First-principles data

Task: estimate the ωB97X-D3(BJ) result for the reactant complex of the gas-phase reaction MoH2Cp2 + Si(OCH3)(OSiH3)3 → MoH2(CH3O)Cp + Si(OSiH3)3(cyclo[CHCHCHCHCH]) (singlet; second reactant: a molecular model of a methoxy group; surface modeled: silica).
Answer: distance between the Si and C atoms that become bonded in the reaction 4.20 Å and Si-C MBO (bond formed on reaction) 0.00

Q: What does B3LYP-D4/C-PCM give for the intermediate in the aqueous cleavage of the Si-C bond of SiF3-CH=CH2 (a cluster model of a low-k film, as made or after a plasma) by HF (3 further explicit waters, etchant at 1 mol/L, associative path; at this point: adduct)?
A: The Si–C distance to the leaving group is 1.862 Å.